{"formula": "pristine (-111) facet of m-HfO2", "case": "W atom (in F5W; bonded to 5 F, and to 2 O of the surface) of the adsorbed product of the step WF6 → WF5* + F*, surface coverage 0.76 nm⁻²", "xc": "r2SCAN on r2SCAN+rVV10 geometries", "remark": "the product may have lower forms", "Bader charge of W (ground state) [e]": 3.26}